[HSEsol] CoCl2, freestanding sheet: ionization energy = 8.15 eV
[LDA] Ge2MoCrTe6, freestanding sheet, in-plane ε_xx = ε_yy = +2%: ionization energy = 5.24 eV
[PBE] Sb4Se3Te3, freestanding sheet: ionization energy = 5.18 eV
[PBEsol] ZrSnS4, sheet, -1% biaxial strain in its plane: ionization energy = 6.50 eV